## Na2InBiBr6 [R3]
r2SCAN meta-GGA results
hole effective mass mh* harmonically averaged over directions: 0.845 m₀
isotropic shear modulus μ (Hill approximation): 5.35 GPa
Young's modulus (Voigt–Reuss–Hill average): 14.54 GPa
elastic stiffness c11: 23.64 GPa
elastic stiffness c12: 14.62 GPa

## tetragonal molybdenum iron boride (Mo₂FeB₂) [P4/mbm], ε_biax = +1.6% in the (110) plane
SevenNet-l3i5 (machine-learned potential) results
strain energy per atom: 8.013 meV/atom
mean in-plane stress (negative in compression): 7.425 GPa